InAlPAs [Pmm2], -1.5% (001) biaxial strain | GGA-PBEsol | lowest optical phonon at the zone centre (negative if imaginary) 73.66 cm⁻¹
TiMoRe2 [Fm-3m], -2% (110) biaxial strain | PET-OMat-S (machine-learned potential) | lowest optical phonon at the zone centre (negative if imaginary) 169.8 cm⁻¹
KNaH2 [P4/mmm] | RPBE+D3 | lowest optical phonon at the zone centre (negative if imaginary) -129.7 cm⁻¹
W2VSi6 [C2/m] | PET-OMat-S (machine-learned potential) | lowest optical phonon at the zone centre (negative if imaginary) 125.3 cm⁻¹
InGaSb2 [P3m1] | GGA-PBEsol | lowest optical phonon at the zone centre (negative if imaginary) 30.63 cm⁻¹
PaOBr3 [C2/m] | rVV10 | lowest optical phonon at the zone centre (negative if imaginary) 27.17 cm⁻¹
HfZrN2 [P4/mmm], constrained to the HfTiN2 lattice | revPBE | lowest optical phonon at the zone centre (negative if imaginary) 184.3 cm⁻¹
SnSiO4 [P-3m1] | GGA-PBE | lowest optical phonon at the zone centre (negative if imaginary) -236.8 cm⁻¹
CdMg2CoO4 [Pm] | PET-OMat-S (machine-learned potential) | lowest optical phonon at the zone centre (negative if imaginary) 77.47 cm⁻¹
1T-HfSe2 [P-3m1], +1.6% uniaxial strain along [11-20], other dimensions held | PET-MAD-S 1.6+D3(BJ) (machine-learned potential) | lowest optical phonon at the zone centre (negative if imaginary) 109.5 cm⁻¹
SmCe [P4/mmm] | PET-OMat-S (machine-learned potential) | lowest optical phonon at the zone centre (negative if imaginary) 79.09 cm⁻¹
PbFCl-type yttrium oxychloride | LDA | lowest optical phonon at the zone centre (negative if imaginary) 108.9 cm⁻¹ | mean electronic relative permittivity 4.504 | long-wavelength refractive index (mean over directions) 2.122 | birefringence (extraordinary less ordinary index) -0.057
CoNiAl2 [P4/mmm], P = 8 GPa | MACE-MPA-0 (machine-learned potential) | lowest optical phonon at the zone centre (negative if imaginary) 180.3 cm⁻¹
4H-germanium, strained +3.6% in shear between [1-100] and [11-20] | PET-MAD-S 1.6 (machine-learned potential) | lowest optical phonon at the zone centre (negative if imaginary) 47.90 cm⁻¹
SrCaZrPtO6 [Pmmm] | CHGNet 0.3.0 (machine-learned potential) | lowest optical phonon at the zone centre (negative if imaginary) -340.7 cm⁻¹
LiHS (lithium hydrosulfide) [Pmc2_1] | GGA-PBEsol | lowest optical phonon at the zone centre (negative if imaginary) 42.03 cm⁻¹ | mean electronic relative permittivity 3.284 | long-wavelength refractive index (mean over directions) 1.812
Ge4Sn [I-4m2] | r²SCAN | lowest optical phonon at the zone centre (negative if imaginary) 49.85 cm⁻¹
L10 TiGa [P4/mmm], +1.2% (001) biaxial strain | r²SCAN | lowest optical phonon at the zone centre (negative if imaginary) 199.8 cm⁻¹
Ga5AlP6 [C222], +1.2% (001) biaxial strain | r²SCAN | lowest optical phonon at the zone centre (negative if imaginary) 103.3 cm⁻¹ | mean electronic relative permittivity 9.081 | long-wavelength refractive index (mean over directions) 3.014
TaP [P-6m2], on the lattice of MoP | GGA-PBE | lowest optical phonon at the zone centre (negative if imaginary) 411.7 cm⁻¹
LaRh3B [Pm-3m] | GGA-PBEsol | lowest optical phonon at the zone centre (negative if imaginary) 97.34 cm⁻¹
NbMnCoAl [F-43m], -1.5% (001) biaxial strain | LDA | lowest optical phonon at the zone centre (negative if imaginary) 233.2 cm⁻¹
ε-dititanium nitride [P4_2/mnm] | GFN1-xTB (tight binding) | lowest optical phonon at the zone centre (negative if imaginary) -139.7 cm⁻¹
AuBiO2 [P4mm] | GGA-PBE | lowest optical phonon at the zone centre (negative if imaginary) -92.84 cm⁻¹
In2Ga2SSe3 [P3m1], ε_biax = +2% in the (0001) plane, all other strains zero | PBE+D3(BJ) | lowest optical phonon at the zone centre (negative if imaginary) 18.03 cm⁻¹
Ge5SiN8 [R-3m] | PET-OMat-S (machine-learned potential) | lowest optical phonon at the zone centre (negative if imaginary) 147.7 cm⁻¹
Co4AlGe3 [R3] | MACE-MPA-0 (machine-learned potential) | lowest optical phonon at the zone centre (negative if imaginary) 131.7 cm⁻¹
RbKH2 [P4/mmm] | GGA-PBE | lowest optical phonon at the zone centre (negative if imaginary) 69.90 cm⁻¹ | mean electronic relative permittivity 2.769 | long-wavelength refractive index (mean over directions) 1.664 | birefringence (extraordinary less ordinary index) -0.002
Li2MgBi [P4/mmm] | r²SCAN | lowest optical phonon at the zone centre (negative if imaginary) 124.3 cm⁻¹
Cd2Zn2S3Se [P3m1], +1% biaxial strain in the (0001) plane | MACE-MPA-0 (machine-learned potential) | lowest optical phonon at the zone centre (negative if imaginary) 19.14 cm⁻¹
B2AsSb [P-4m2], +2% (001) biaxial strain | r²SCAN | lowest optical phonon at the zone centre (negative if imaginary) 161.3 cm⁻¹
YRu2Si2 [I4/mmm] | PET-OMat-S (machine-learned potential) | lowest optical phonon at the zone centre (negative if imaginary) 135.3 cm⁻¹